rhombohedral lead magnesium selenide Pb3MgSe4 (R-3m, No. 166) | r2SCAN | lowest optical phonon at the zone centre (negative if imaginary) 37.45 cm⁻¹
tetragonal scheelite bismuth vanadate, -1% strain applied along the [001] axis | PBEsol | lowest optical phonon at the zone centre (negative if imaginary) 72.08 cm⁻¹ | mean electronic relative permittivity 7.248 | long-wavelength refractive index (mean over directions) 2.692 | birefringence (extraordinary less ordinary index) -0.221; vs experimental value: unstrained BiVO4 (phase not stated): refractive index = 2.45 (at 670 nm, mean index)